[PBEsol] Cu₂Ni₂TeO₆ in C2/m: mean bond length between the Cu site and its 4 nearest neighbours = 2.058 Å
[PBEsol] CuAg₂VS₃Se in Cm: mean bond length between the Cu site and its 4 nearest neighbours = 2.278 Å
[r2SCAN+D3(BJ)] Cu₃Ga₃Se₄Te₂ in Cm: mean bond length between the Cu site and its 4 nearest neighbours = 2.518 Å
[r2SCAN+rVV10] copper(II) chloride in P2₁/c: mean bond length between the Cu site and its 4 nearest neighbours = 2.304 Å